Computed values

InGaAlN3 [Cm] (+2.4% biaxial strain in the (010) plane) was studied in PBE, where its harmonic average of the effective mass of holes over crystal directions equals 0.384 m₀, its energy difference ΔE with respect to the unstrained lattice equals 14.11 meV per atom and its ⟨σ_∥⟩ (tension positive) equals 7.400 GPa. Na2BaMgPNO8 [P3] (+3.6% uniaxial strain along [11-20]) was studied in PBE (remark: doubtful), where its harmonic average of the effective mass of holes over crystal directions equals 3.739 m₀. Within mBJ, ordered In0.25Al0.75P [R3m] (-0.75% biaxial strain in the (10-10) plane) is found to have a harmonic average of the effective mass of holes over crystal directions of 0.440 m₀. Within LDA, PbCd5S2Se4 [Cm] (+0.75% uniaxial strain along [010]) (remark: doubtful) is found to have a harmonic average of the effective mass of holes over crystal directions of 0.865 m₀. Within PBEsol+U, Sn2HfTiO6 [Amm2] is found to have a harmonic average of the effective mass of holes over crystal directions of 0.499 m₀. Within PBE, RbAu [Pm-3m] (on the lattice of CsAu) is found to have a harmonic average of the effective mass of holes over crystal directions of 0.288 m₀. Within TASK, ordered PbZr0.5Hf0.5O3 [P4mm] is found to have a harmonic average of the effective mass of holes over crystal directions of 0.717 m₀. ZrSiC2 [P63mc] (-2% biaxial strain in the (0001) plane) was studied in optB88-vdW, where its harmonic average of the effective mass of holes over crystal directions equals 0.619 m₀, its energy difference ΔE with respect to the unstrained lattice equals 11.26 meV per atom and its ⟨σ_∥⟩ (tension positive) equals -6.804 GPa. 6H-ZnS (-3% biaxial strain in the (0001) plane) was studied in GLLB-SC, where its harmonic average of the effective mass of holes over crystal directions equals 0.478 m₀. In experiments on unstrained ZnS (phase not stated), the hole mass is 0.59 m_e. spinel Y2CdS4 [Fd-3m] (+1.5% biaxial strain in the (001) plane) was studied in GLLB-SC, where its harmonic average of the effective mass of holes over crystal directions equals 0.775 m₀. Within PBE, Cd3Pb2Se4Te [Cm] is found to have a harmonic average of the effective mass of holes over crystal directions of 0.406 m₀. Within PBEsol, ordered In0.25Al0.5Ga0.25As0.75Sb0.25 [P1] is found to have a harmonic average of the effective mass of holes over crystal directions of 0.104 m₀.